crystal & system & theory & remark & initial-state average ICOHP of the back bonds to Zn left unbroken, for surface O that gains 1 added H neighbors [eV] & ICOHP_avg,after of retained O–Zn back bonds for surface O coordinated by 1 added H [eV] \\
\hline
initially bare wurtzite ZnO(10-10), after adsorbing 0.7 HBr per nm² & 1.34 nm² cell & r2SCAN+rVV10 & from a provisional projection & -2.56 & -1.60 \\